Calculated properties

Q: What does DFT-r2SCAN give for HfNb8B12 in Immm?
A: The atomic volume is 10.6 Å3/atom.